1. single Cl atom inserted into amorphous Ru70Ta30, mean over cells: r2SCAN on a learned potential's geometries (remark: an unconverged hop may be higher; a learned potential made the glass) mean hop length along the easiest endless path 1.3 Å
2. single N atom inserted into amorphous Ta75Si25, mean over cells: r2SCAN on a learned potential's geometries (remark: a learned potential made the glass) mean hop length along the easiest endless path 1.5 Å
3. single O atom inserted into amorphous Cu50Ta50, mean over cells: r2SCAN on a learned potential's geometries (remark: a learned potential made the glass) mean hop length along the easiest endless path 1.5 Å